Simulation summary

Lu3InO4F4 (P1); r²SCAN50+SOC (remark: doubtful: it includes the strain energy of another functional's geometry); ΔE$_{mix}$ vs. P21/c InOF and P21/c LuOF 12.12 meV atom⁻¹